Crystal; Space group; Method; Result
Cs4PtSn9; P6_3mc; r²SCAN+rVV10; "density 4.39 g/cm³; energy relative to competing phases 107 meV per atom; E_coh 3.16 eV atom⁻¹"
BaY3Si8CN13; P3; r²SCAN0; cell volume per atom 11.7 Å^3/atom
TiTaAl2; I4/mmm; r²SCAN with the RPA's correction; mean energy of a vacancy set including the random-phase approximation correction 2.08 eV
α-Al2S3; P6_1; r²SCAN+rVV10, with faces that a learned potential relaxed and DFT didn't; nanoparticle formation energy ΔEf at a size of 5 nm, using slab models relaxed only with a machine-learned interatomic potential -1.133 eV atom⁻¹